Pb2SnSTeSe in Cmcm
functional: DFT (r2SCAN)
remark: doubtful: the cell and its end members may not have kept one structure
Pb2SnSSe2–Pb2SnSTe2 mixing energy (I4/mmm endmembers as reference): 14.86 meV per atom

Pd3Zn2O8 in C2/m
functional: DFT (PBEsol)
remark: without LO-TO splitting
highest-frequency Γ mode without LO–TO splitting: 651 1/cm

Sc3Zn4Al2 in C2/m
functional: PET-OMat-S (machine-learned potential)
average volume per atom: 18 Å³ per atom

Y2Sc6O in Fm-3m
functional: DFT (r2SCAN)
DOS near EF (about ±0.4 eV): 1.452 states/eV per atom

PtAu2Zn in P4/mmm, neutral Zn-on-Pt antisite, 32-atom cell
functional: DFT (PBEsol)
DOS near EF (about ±0.4 eV): 0.230 states/eV per atom

LaGa2Si2 in P-3m1, (11-20)-oriented surface, d_slab = 12.8 Å
functional: hybrid DFT (HSE06)
DOS near EF (about ±0.2 eV): 0.401 states/eV per atom

Ga6Al2As3Sb5 in Pm, neutral antisite antimony on the aluminum sublattice (next to 3 As and 1 Sb), 32 atoms per supercell, pure elements as reference
functional: DFT (r2SCAN)
remark: doubtful: it includes the strain energy of another functional's geometry
E_f: 2.4 eV

palmierite-type Ba3Nb2O8 in R-3m, substitutional yttrium on the niobium site, 1-in-4 replacement
functional: DSH
remark: doubtful
computed largest energy gap near the Fermi level: 3.053 eV
computed gap between the highest occupied and lowest unoccupied levels: 3.053 eV